Calculated properties

| crystal | case | theory | remark | length of the new Ge-Cl bond in the product [Å] | length of the new Ge-H bond in the product [Å] |
|---|---|---|---|---|---|
| Si0.5Ge0.5(100)-(2×1):Cl (one Cl per dimer atom) | etch step (*Ge)2GeCl2 + HCl(g) → (*Ge)GeCl3 + *GeH (HCl breaking the Ge-Ge back bond; once the site has reacted with 1 HCl), reacting Ge initially bonded to two Cl (2.17, 2.18 Å) and two Ge (2.45, 2.46 Å), breaking the 2.46 Å bond, cell area 1.22 nm² | r2SCAN+rVV10 | includes the strain of a crowded layer; one random arrangement of the alloy | 2.15 | 1.53 |